BiAg6SbSe6 (space group R3) by PW91 (remark: doubtful: it includes the strain energy of another functional's geometry) => excess enthalpy over a mechanical mixture of R3c Ag3SbSe3 and R3c Ag3BiSe3 -0.581 meV/atom
Pt3S2Se4 (space group C2/m), sheet, 2 monolayers by PBE+D3(BJ) => valence band maximum below the vacuum level 4.99 eV